| compound | case | method | remark | result |
|---|---|---|---|---|
| the reaction Ru(dmpd)2* → Ru(dmpd)* + dmpd* on Ru(10-15) | dmpd: 2,4-dimethylpentadienyl | r2SCAN+rVV10//rev-vdW-DF2 | the same calculation in rev-vdW-DF2 missed its lab check; DFT didn't follow the whole path | intrinsic activation energy of the surface step, from the adsorbed reactant 0.22 eV; E_TS relative to the gas-phase reactant -5.12 eV |
| the reaction CH2N* → HCN* + H* on Ir(111) | - | rev-vdW-DF2 | this method missed its lab check; the saddle is mainly another motion than the bond's breaking | intrinsic activation energy of the surface step, from the adsorbed reactant 1.03 eV |